Relaxed structures from a DFT study of the reaction Ge-Ge + H2O → Ge-OH + H-Ge of one molecule with one Ge-Ge bond in amorphous GeSe

They can include metastable forms, forms that only their symmetry keeps from distorting, and reference structures, such as a clean host or a free molecule. Many lattices were held, and may come from another functional. Learned potentials proposed many of the starting structures, and made any amorphous part.

A cell of the film with the gas or its products, at a minimum along the reaction's path (52 Ge, 2 H, 1 O and 52 Se atoms), relaxed in r2SCAN+rVV10:
107
Lattice="14.0916 0.0484 0.2731 0.0524 14.2498 0.4409 0.2779 0.4466 14.1601" pbc="T T T"
Se 6.045 2.371 0.349
Se 13.561 0.777 0.401
Se 2.868 1.715 0.42
Ge 0.813 6.616 0.715
Ge 3.351 7.016 0.685
Ge 0.695 2.664 0.843
O 10.523 10.118 0.974
Se 8.605 13.764 1.016
Ge 8.071 3.573 1.164
Se 2.092 11.017 1.368
Se 11.403 3.578 1.711
H 11.119 9.733 1.656
Ge 8.79 1.321 2.043
Ge 3.346 9.115 2.181
Ge 4.509 1.782 2.441
Se 5.585 9.941 2.603
Ge 8.501 11.868 2.59
Se 3.656 5.446 2.664
Ge 6.032 6.587 2.655
Se 4.513 13.546 2.806
Ge 13.237 6.733 2.892
Se 12.873 9.096 3.036
Ge 10.976 1.677 3.13
Se 0.534 2.869 3.208
Se 0.767 13.379 3.191
Se 8.96 8.192 3.349
Se 7.42 4.508 3.404
Ge 11.531 5.06 3.546
Ge 13.282 0.869 3.756
Ge 6.595 13.093 3.846
Se 7.371 1.058 4.039
Ge 9.296 5.961 4.118
Se 10.394 12.736 4.056
Se 2.369 8.675 4.437
Se 0.285 6.103 4.709
Ge 5.827 9.496 4.94
Ge 3.277 6.333 5.071
Se 5.807 7.003 5.129
Se 3.201 1.008 5.273
Ge 12.159 9.124 5.339
Ge 8.323 9.464 5.324
Se 10.374 2.301 5.354
Ge 12.807 4.109 5.506
Ge 1.429 13.548 5.476
Ge 10.367 10.88 5.58
Se 13.476 0.458 6.105
Se 13.895 10.633 6.077
Ge 3.691 9.878 6.165
Se 6.285 12.413 6.158
Ge 9.154 14.329 6.168
Ge 9.066 5.992 6.564
Ge 1.731 2.495 6.838
Ge 13.143 7.358 6.937
Ge 2.628 12.008 7.03
Se 11.403 5.513 7.207
Ge 4.453 13.696 7.206
Se 8.798 8.232 7.312
Se 3.768 3.776 7.78
Ge 7.585 4.311 7.812
Se 10.63 11.807 7.793
Se 7.349 0.936 7.885
Se 4.134 8.516 8.036
Ge 12.915 11.09 8.186
Ge 2.071 7.082 8.302
Se 1.621 0.739 8.651
Se 11.016 0.75 8.762
Ge 1.077 11.485 8.924
Ge 5.02 0.463 8.987
Se 13.566 3.903 9.204
Se 12.596 9.036 9.402
Ge 9.51 4.132 9.458
Se 6.528 5.9 9.5
Ge 0.931 9.036 9.475
Ge 8.796 0.744 9.688
Ge 11.537 2.837 9.805
Se 5.329 12.251 9.853
Ge 2.981 4.007 9.976
Ge 1.009 2.46 10.154
Ge 8.629 9.836 10.378
Se 10.256 6.165 10.495
Se 2.706 6.253 10.587
Ge 8.17 7.336 10.738
Se 8.413 2.707 11.208
Ge 0.893 12.229 11.319
Se 4.54 2.883 11.42
Ge 6.553 4.409 11.568
Se 8.853 13.109 11.555
Ge 1.218 9.79 11.848
Ge 6.615 12.286 11.8
Se 10.56 9.654 12.099
Se 12.947 13.408 12.061
Ge 13.641 1.375 12.183
Se 11.626 2.576 12.17
Se 7.008 10.012 12.249
Se 3.567 9.776 12.331
Se 2.565 13.576 12.294
Ge 12.125 7.628 12.385
Se 7.578 6.883 13.096
Ge 9.533 5.269 13.331
Ge 3.612 11.868 13.547
Se 0.745 4.991 13.561
Ge 4.331 4.194 13.69
Se 13.947 8.898 13.921
Se 5.7 12.994 13.892
Ge 9.173 9.008 14.129
Se 10.92 7.032 14.52
H 11.379 10.957 14.46

A cell of the film with the gas or its products, at a minimum along the reaction's path (52 Ge, 2 H, 1 O and 52 Se atoms), relaxed in r2SCAN+rVV10:
107
Lattice="14.0916 0.0484 0.2731 0.0524 14.2498 0.4409 0.2779 0.4466 14.1601" pbc="T T T"
Se 6.026 2.276 0.348
Se 13.568 0.638 0.368
Se 2.882 1.548 0.392
Se 10.592 6.382 0.407
Ge 0.793 6.444 0.744
Ge 3.326 6.826 0.7
Ge 0.72 2.497 0.833
Se 8.323 13.128 1.032
Ge 8.038 3.485 1.204
Ge 8.742 1.06 1.351
Se 2.068 10.825 1.365
Se 11.257 3.396 1.805
Ge 3.321 8.925 2.179
Ge 4.524 1.589 2.449
H 10.084 0.648 2.628
Se 5.575 9.713 2.583
Se 3.664 5.259 2.674
Ge 6.053 6.388 2.686
Se 4.545 13.353 2.803
Ge 13.214 6.591 2.91
Ge 8.347 11.568 2.898
Se 12.7 8.912 2.986
Se 0.6 2.77 3.199
Se 0.815 13.242 3.199
Ge 11.144 1.606 3.34
Se 8.94 8.001 3.349
Se 7.443 4.292 3.476
Ge 11.531 4.918 3.596
Ge 13.419 0.757 3.829
Ge 6.574 13.001 3.98
Se 7.351 0.919 4.059
Se 10.381 12.499 4.068
Ge 9.299 5.8 4.151
Se 2.356 8.489 4.437
Se 0.279 5.96 4.723
Ge 5.818 9.299 4.929
Ge 3.278 6.145 5.078
Se 5.803 6.81 5.152
Se 3.312 0.797 5.265
Ge 12.149 8.949 5.32
Ge 8.312 9.302 5.303
Se 10.326 2.113 5.46
Ge 12.822 3.989 5.547
Ge 1.515 13.379 5.487
Ge 10.37 10.691 5.609
Se 13.888 10.47 6.048
Se 13.595 0.324 6.159
Ge 3.689 9.7 6.152
Se 6.275 12.179 6.237
Ge 8.999 14.144 6.159
Ge 9.074 5.85 6.585
Ge 1.843 2.311 6.809
Ge 13.158 7.243 6.945
Ge 2.64 11.814 7.06
Se 11.421 5.4 7.228
Se 8.752 8.079 7.321
Ge 4.48 13.489 7.261
Se 3.887 3.616 7.741
Ge 7.639 4.139 7.811
Se 10.642 11.657 7.799
Se 7.351 0.785 7.887
Se 4.119 8.352 8.038
Ge 12.911 10.911 8.165
Ge 2.071 6.908 8.317
Se 1.764 0.558 8.634
Se 11.05 0.554 8.746
Ge 1.056 11.291 8.926
Ge 5.023 0.297 9.02
Se 13.707 3.681 9.018
Ge 9.6 3.956 9.41
Se 12.555 8.881 9.413
Se 6.604 5.721 9.504
Ge 0.891 8.845 9.495
Ge 8.826 0.569 9.662
Ge 11.656 2.675 9.672
Ge 3.08 3.86 9.925
Se 5.321 12.079 9.886
Ge 1.123 2.303 10.094
Ge 8.799 9.69 10.409
Se 10.333 5.945 10.548
Se 2.784 6.086 10.581
Ge 8.267 7.17 10.686
Se 8.53 2.519 11.181
Ge 0.857 12.059 11.318
Se 4.614 2.736 11.414
Ge 6.658 4.201 11.559
Se 8.869 12.945 11.551
Ge 6.631 12.099 11.813
Ge 1.159 9.611 11.86
Se 11.81 2.598 12.022
Se 12.953 13.328 12.022
Ge 13.731 1.265 12.136
Se 7.018 9.797 12.164
Se 10.57 9.511 12.262
Se 3.513 9.573 12.311
Se 2.544 13.384 12.299
Ge 12.118 7.474 12.48
Se 7.598 6.731 13.064
Ge 9.541 5.075 13.334
Ge 3.579 11.654 13.528
Se 0.684 4.835 13.588
Ge 4.292 4.048 13.662
H 10.573 0.947 13.839
Se 5.683 12.719 13.918
Se 13.931 8.742 13.978
Ge 8.964 8.743 14.086
O 10.324 1.774 14.285

A cell of the film after the reaction (52 Ge, 2 H, 1 O and 52 Se atoms), relaxed in r2SCAN+rVV10:
107
Lattice="14.0916 0.0484 0.2731 0.0524 14.2498 0.4409 0.2779 0.4466 14.1601" pbc="T T T"
Se 6.024 2.356 0.303
Se 2.903 1.591 0.395
Se 13.605 0.637 0.452
Ge 3.337 6.868 0.648
Ge 0.806 6.422 0.67
Se 8.08 13.315 0.719
Ge 0.743 2.518 0.867
Ge 8.133 3.442 1.132
O 10.457 0.725 1.242
H 10.629 14.122 1.228
Ge 8.674 1.005 1.445
Se 2.003 10.85 1.417
Se 11.182 3.259 2.027
Ge 3.257 8.93 2.177
Ge 4.587 1.624 2.424
Ge 8.29 11.501 2.373
Se 3.717 5.303 2.625
Ge 6.117 6.41 2.648
Se 5.523 9.693 2.558
Se 4.566 13.384 2.777
Ge 13.274 6.578 2.873
Se 12.734 8.887 2.895
Se 0.741 2.939 3.215
Se 8.938 8.019 3.302
Se 0.739 13.405 3.267
Se 7.526 4.314 3.425
Se 10.442 12.183 3.441
H 10.441 0.285 3.606
Ge 11.572 4.955 3.621
Se 7.55 0.881 3.728
Ge 11.168 1.627 3.759
Ge 6.659 12.908 3.795
Ge 13.518 1.016 4.042
Ge 9.344 5.837 4.148
Se 2.365 8.471 4.455
Se 0.305 6.018 4.722
Ge 5.825 9.302 4.902
Ge 3.317 6.129 5.043
Se 5.841 6.818 5.124
Ge 12.135 8.991 5.213
Se 3.352 0.864 5.253
Ge 8.319 9.327 5.253
Ge 10.361 10.74 5.3
Ge 1.573 13.418 5.495
Ge 12.849 4.097 5.607
Se 10.223 2.449 5.766
Se 13.894 10.526 5.907
Ge 3.699 9.693 6.144
Se 6.371 12.275 6.135
Se 13.76 0.395 6.331
Ge 9.09 14.436 6.267
Ge 9.157 5.919 6.589
Ge 1.898 2.309 6.879
Ge 13.194 7.394 6.9
Ge 2.686 11.82 7.025
Ge 4.534 13.501 7.184
Se 11.506 5.527 7.281
Se 8.789 8.162 7.281
Se 10.662 11.841 7.448
Se 7.366 0.906 7.696
Ge 7.657 4.208 7.725
Se 3.898 3.693 7.815
Se 4.072 8.342 8.035
Ge 12.882 11.023 7.988
Ge 2.004 6.922 8.28
Se 11.036 0.415 8.848
Se 1.966 0.57 8.761
Ge 1.012 11.345 8.85
Ge 4.826 0.319 8.99
Se 13.633 3.51 9.074
Se 12.447 9.024 9.288
Ge 9.571 3.891 9.372
Ge 0.786 8.895 9.398
Ge 8.748 0.522 9.538
Se 6.606 5.753 9.458
Ge 11.574 2.554 9.777
Se 5.013 12.091 9.839
Ge 3.019 3.941 9.971
Ge 1.114 2.3 10.204
Ge 8.846 9.68 10.382
Se 10.337 5.871 10.517
Se 2.683 6.166 10.59
Ge 8.299 7.155 10.64
Se 8.424 2.437 11.083
Ge 0.792 12.062 11.283
Se 8.67 12.836 11.332
Se 4.566 2.826 11.441
Ge 6.652 4.218 11.505
Ge 6.441 12.013 11.696
Ge 1.068 9.61 11.781
Se 6.95 9.732 12.014
Se 12.906 13.309 12.1
Ge 13.69 1.236 12.235
Se 11.694 2.482 12.155
Se 3.402 9.542 12.304
Se 10.562 9.516 12.293
Se 2.454 13.361 12.34
Ge 12.106 7.472 12.417
Se 7.595 6.684 13.005
Ge 9.522 5.018 13.242
Ge 3.468 11.606 13.543
Se 0.607 4.799 13.575
Ge 4.273 4.117 13.703
Se 13.893 8.708 13.921
Se 5.597 12.63 13.855
Ge 9.004 8.628 14.102
Se 10.876 6.725 14.5

A cell of the film after the gas was taken out (52 Ge and 52 Se atoms), relaxed in r2SCAN+rVV10:
104
Lattice="14.0916 0.0484 0.2731 0.0524 14.2498 0.4409 0.2779 0.4466 14.1601" pbc="T T T"
Se 13.566 0.64 0.41
Se 2.867 1.574 0.433
Se 6.045 2.236 0.356
Se 10.562 6.457 0.446
Ge 0.779 6.493 0.739
Ge 3.317 6.881 0.668
Ge 0.695 2.53 0.855
Se 8.609 13.663 0.99
Ge 8.056 3.434 1.2
Se 2.075 10.881 1.362
Se 11.41 3.435 1.71
Ge 8.791 1.188 2.051
Ge 3.334 8.98 2.163
Ge 4.518 1.637 2.447
Ge 8.536 11.747 2.532
Se 3.65 5.309 2.64
Se 5.569 9.801 2.621
Ge 6.028 6.452 2.663
Se 4.522 13.4 2.778
Ge 13.185 6.631 2.9
Se 12.682 8.956 2.969
Ge 10.978 1.537 3.127
Se 0.533 2.731 3.223
Se 0.751 13.231 3.195
Se 7.392 4.362 3.43
Se 8.922 8.044 3.371
Ge 11.52 4.919 3.547
Ge 13.279 0.73 3.761
Ge 6.596 12.918 3.816
Se 7.368 0.879 4.031
Ge 9.278 5.815 4.131
Se 10.376 12.603 4.062
Se 2.336 8.518 4.399
Se 0.236 5.996 4.725
Ge 3.258 6.179 5.047
Ge 5.787 9.361 4.965
Se 5.775 6.855 5.132
Se 3.185 0.829 5.269
Se 10.365 2.149 5.35
Ge 12.094 8.971 5.295
Ge 8.281 9.31 5.345
Ge 12.798 3.973 5.507
Ge 1.399 13.386 5.483
Ge 10.323 10.731 5.577
Se 13.453 0.308 6.109
Se 13.854 10.447 6.067
Se 6.266 12.236 6.128
Ge 3.625 9.702 6.158
Ge 9.165 14.17 6.156
Ge 9.047 5.846 6.575
Ge 1.725 2.333 6.836
Ge 13.074 7.238 6.929
Ge 2.586 11.834 7.032
Se 11.375 5.349 7.216
Ge 4.428 13.51 7.194
Se 8.78 8.085 7.332
Se 3.757 3.626 7.778
Ge 7.581 4.164 7.825
Se 10.595 11.675 7.777
Se 7.321 0.756 7.886
Se 4.045 8.323 8.02
Ge 12.872 10.93 8.173
Ge 1.978 6.905 8.323
Se 1.617 0.576 8.647
Se 10.986 0.58 8.78
Ge 1.026 11.316 8.922
Se 13.559 3.722 9.188
Ge 5.05 14.529 9.419
Ge 9.517 3.975 9.459
Se 6.549 5.762 9.511
Ge 0.847 8.87 9.501
Se 12.509 8.927 9.457
Ge 8.76 0.577 9.691
Ge 11.531 2.666 9.812
Se 5.321 12.065 9.836
Ge 2.971 3.854 9.973
Ge 1.008 2.296 10.153
Ge 8.736 9.704 10.441
Se 10.29 5.98 10.531
Se 2.687 6.096 10.593
Ge 8.227 7.184 10.717
Se 8.41 2.545 11.213
Ge 0.856 12.077 11.317
Se 4.543 2.737 11.422
Ge 6.557 4.241 11.562
Se 8.83 12.945 11.57
Ge 6.595 12.106 11.789
Ge 1.163 9.641 11.864
Se 12.928 13.27 12.084
Ge 13.641 1.226 12.191
Se 11.63 2.435 12.178
Se 6.954 9.81 12.186
Se 3.516 9.615 12.325
Se 10.494 9.579 12.313
Se 2.553 13.417 12.267
Ge 12.055 7.557 12.491
Se 7.583 6.72 13.094
Ge 9.559 5.096 13.397
Ge 3.584 11.711 13.532
Se 0.745 4.86 13.581
Ge 4.319 4.053 13.698
Se 5.685 12.817 13.875
Se 13.912 8.787 13.971
Ge 8.914 8.748 14.132
